According to r2SCAN+rVV10, NiIrGe2 (space group P21/c) has a volumetric mass density of 11.40 g/cm^3, a formation energy ΔEcp relative to the most competing phases of -37 meV/atom, an E_coh of 5.52 eV per atom and a total DOS at the Fermi energy of 0.18 per eV per atom. According to r2SCAN+rVV10, 2H-LiNbSe2 (space group P63/mmc) has a volumetric mass density of 5.96 g/cm^3, a formation energy ΔEcp relative to the most competing phases of -33 meV/atom and an E_coh of 4.70 eV per atom. At the DFT-r2SCAN level, HfTa₃C₄ (space group Pm3̄m) shows a volumetric mass density of 14.02 g/cm^3, a formation energy ΔEcp relative to the most competing phases of 11 meV/atom, an E_coh of 8.39 eV per atom and a total DOS at the Fermi energy of 0.27 per eV per atom. According to rev-vdW-DF2, NbMoSe (space group P4/nmm) has a volumetric mass density of 8.10 g/cm^3, a formation energy ΔEcp relative to the most competing phases of 147 meV/atom and a total DOS at the Fermi energy of 0.69 per eV per atom. At the DFT (LDA) level, Mo₂Os₃Si (space group P6₃/mmc) shows a volumetric mass density of 15.31 g/cm^3, a formation energy ΔEcp relative to the most competing phases of 297 meV/atom and a total DOS at the Fermi energy of 1.02 per eV per atom. At the DFT-r2SCAN level, TlLa4AlTiTa4O20 (space group P-1) shows a volumetric mass density of 6.72 g/cm^3 and an E_coh of 6.98 eV per atom. At the DFT-r2SCAN level, VSb₂ (space group I4/mcm) shows a volumetric mass density of 7.60 g/cm^3, a formation energy ΔEcp relative to the most competing phases of 98 meV/atom, an E_coh of 3.32 eV per atom and a total DOS at the Fermi energy of 0.46 per eV per atom. At the r2SCAN+rVV10 level, KSc₂₄Te₂₇ (space group P6̄2m) shows a volumetric mass density of 5.28 g/cm^3, a formation energy ΔEcp relative to the most competing phases of 40 meV/atom, an E_coh of 4.63 eV per atom and a total DOS at the Fermi energy of 0.59 per eV per atom. At the DFT-r2SCAN level, Sr2Ag2O5 (space group P42/m) shows a volumetric mass density of 5.79 g/cm^3, a formation energy ΔEcp relative to the most competing phases of 70 meV/atom, an E_coh of 4.08 eV per atom and a total DOS at the Fermi energy of 0.34 per eV per atom. According to DFT-r2SCAN, CaBiMgTaO6 (space group P21) has a volumetric mass density of 7.49 g/cm^3, a formation energy ΔEcp relative to the most competing phases of 15 meV/atom and an E_coh of 5.85 eV per atom. According to DFT-r2SCAN, Fe₅CoGa₂ (space group Pbam) has a volumetric mass density of 8.21 g/cm^3, a formation energy ΔEcp relative to the most competing phases of 24 meV/atom, an E_coh of 4.35 eV per atom and a total DOS at the Fermi energy of 0.37 per eV per atom. According to DFT-r2SCAN, NbMnCo₂ (space group P4/mmm) has a volumetric mass density of 8.28 g/cm^3, a formation energy ΔEcp relative to the most competing phases of 54 meV/atom, an E_coh of 4.93 eV per atom and a total DOS at the Fermi energy of 0.53 per eV per atom. According to r2SCAN+rVV10, Mg3ZnIn8S16 (space group P2/m) has a volumetric mass density of 4.26 g/cm^3, a formation energy ΔEcp relative to the most competing phases of 19 meV/atom and an E_coh of 3.75 eV per atom. At the DFT-PBEsol level, wurtzite-derived orthorhombic ZnSnN₂ (space group Pna2₁) shows a volumetric mass density of 6.58 g/cm^3 and a formation energy ΔEcp relative to the most competing phases of -46 meV/atom. At the r2SCAN+rVV10 level, Mg₈Hg₃MoTe₁₂ (space group P1) shows a volumetric mass density of 4.99 g/cm^3, a formation energy ΔEcp relative to the most competing phases of 127 meV/atom and an E_coh of 2.82 eV per atom. According to DFT-r2SCAN, Na₄TeO₅ (space group P1̄) has a volumetric mass density of 4.10 g/cm^3, a formation energy ΔEcp relative to the most competing phases of -80 meV/atom and an E_coh of 3.78 eV per atom.